Compound & Symmetry & Theory & Energy relative to the P63mc structure [meV/atom] \\
\hline
trigonal SiC & P3m1, trigonal & PBEsol & 1.01 \\